Simulation summary

A15 GeTa3 / r²SCAN (remark: without LO-TO splitting) / highest Γ-point phonon frequency: 211 cm-1
AlAs3Ga3P [Pmm2], under biaxial strain of +1% in the (001) plane / r²SCAN / static dielectric constant κ: 12.3
CN2NbTa2 [Pm] / rMS-RPBEl / near-Fermi-level density of states (DOS, window half-width ≈ 0.4 eV): 0.240 states/eV per atom
Al2SSe2 [Imm2] / GGA-PBEsol / conduction-band effective mass: 0.37 m_e